Zn at the Al position in GaAl3P4 (P-43m, no. 215) (ordered alloy) was studied in DD-RSH-CAM, where its nearest-neighbour Zn–P distance, charge state 0 equals 2.36 angstrom, its distance of the Zn atom from the lattice site, charge 0 equals 0.12 angstrom, its nearest-neighbour Zn–P distance, charge state -1 equals 2.39 angstrom and its distance of the Zn atom from the lattice site, charge -1 equals 0.00 angstrom.